Ga2AlNSb2 in I-4m2 was studied in DFT-LDA (remark: without LO-TO splitting), where its highest-frequency Γ mode without LO–TO splitting equals 528 cm-1.

Within WC, Co2Ni2AsP in Imma, #74 (remark: doubtful: the average over energy may be far from the value at the Fermi level itself, and can even change the other way) is found to have an average DOS within approximately ±0.4 eV of the Fermi level of 0.454 states/eV per atom.

Zn2Al3InO8 in R-3m, #166 was studied in DFT-LDA (remark: doubtful: it includes the strain energy of another functional's geometry), where its mixing energy relative to ZnAl2O4 and ZnIn2O4 in the Fd-3m structure equals 49.20 meV/atom.

Within r2SCAN meta-GGA, Sr2Au2ZnSi5 in Amm2, #38 (-1% uniaxial strain along [100]) is found to have a distance from zinc to the furthest atom in its first coordination sphere of 2.608 Å and an average Poisson strain of 0.306 %.

Within MACE-MPA-0+D3(BJ) (machine-learned potential), Tl2BaCd2O4 in C2/m, #12 is found to have a frequency of the lowest Γ-point optical mode (negative values denote imaginary frequencies) of 31.23 cm-1.

KAg2YCl6 in R-3 was studied in DFT-LDA (remark: doubtful), where its m_h* (harmonic average over directions) equals 3.426 m_e.

Within DFT (PBEsol), BaPbSe2 in R-3m is found to have a C13 of 37.74 GPa, a C33 of 67.45 GPa, a C44 of 37.93 GPa, a ν_H of 0.280, a longitudinal sound speed in the polycrystalline material of 3.456 km/s and a S-wave velocity of the polycrystalline material of 1.909 km/s.

Within DFT-LDA, magnesium indium selenide in R-3m, #166 is found to have an E_form of -0.72 eV atom⁻¹.

ZrZnSn2 in P4/mmm, #123 was studied in r2SCAN+SOC, where its volume equals 21.1 Å^3/atom.

Within DFT (PBEsol), LaAlWO6 in P312, #149 is found to have an electron band mass of 1.17 m_e.

Within DFT (PBEsol), Nb6NiPt in Pm-3, #200 is found to have a computed energy gap of 0.00 eV.

NbPt in Amm2, #38 was studied in DFT (PBEsol), where its bulk modulus B equals 230 GPa.

Within DFT (PBEsol), AgNaSn2Cl6 in R3, #146 is found to have a bulk modulus B of 18 GPa.

MnOsSi4 in P4/mmm, #123 was studied in optB86b-vdW+SOC, where its average DOS within approximately ±0.4 eV of the Fermi level equals 0.393 states/eV per atom.

Au2CdGeS3Te in Cm, #8 was studied in HSE06 hybrid DFT, where its computed energy gap equals 0.64 eV.

V8Pd in I4/mmm, #139 (at 3 GPa) was studied in SevenNet-l3i5 (machine-learned potential), where its frequency of the lowest Γ-point optical mode (negative values denote imaginary frequencies) equals 97.78 cm-1.

Rb2AsCl5 in I4mm, #107 was studied in TPSS (remark: doubtful), where its electron band mass equals 1.13 m_e.

Within HSE06 hybrid DFT, MgZrCuAg in F-43m, #216 is found to have an E_form of -0.12 eV atom⁻¹.

Al5P3NSb in R3m, #160 was studied in TASK, where its average DOS within approximately ±0.2 eV of the Fermi level equals 0.093 states/eV per atom.

Within HSE06 hybrid DFT, BaAl2PbO6 in R-3, #148 is found to have a computed E_g (direct) of 4.557 eV.

K2AcLaS4 in P2/m, #10 was studied in r2SCAN meta-GGA, where its total (electronic + ionic) dielectric constant equals 11.7.

Within r2SCAN meta-GGA, Co4MnNi3B4 in Amm2 is found to have an average nearest-neighbor distance around Mn (CN = 15) of 2.484 Å.

LiSO3F in C2/m (+1.5% biaxial strain in the (001) plane) was studied in r2SCAN+D3(BJ) (remark: without LO-TO splitting), where its highest-frequency Γ mode without LO–TO splitting equals 1340 cm-1.

AgHS in Aem2 (+0.75% biaxial strain in the (100) plane) was studied in GW (G0W0 from PBEsol), where its computed E_g (direct) equals 3.729 eV.